formula & space group & theory & volume [Å³/atom] \\
\hline
Cs$_2$RbHf$_3$Ge$_3$SbO$_{16}$ & Pc & r2SCANh & 20.9 \\